Formula; Case; Functional; Shortest bond length between an N atom of the adsorbate and an Ir atom of the surface [Å]
atomic N adsorbed on Ir(111), with a quarter layer of O in fcc hollows (2×2); coverage 0.98 per nm²; rev-vdW-DF2; 1.93